Simulation summary

Ta7Ni (space group Im-3m) | PET-OMat-S (machine-learned potential) | shear modulus (Hill average) 39.84 GPa | Young's modulus (Hill average) 111.8 GPa | elastic constant C11 250.2 GPa | elastic constant C12 164.7 GPa | elastic constant C44 38.01 GPa | Poisson's ratio (Hill average) 0.404
Fe5PtPd3Ni (space group P4mm, no. 99), -1.5% (100) biaxial strain, out-of-plane dimension fixed | PBEsol | net moment 1.60 μB per atom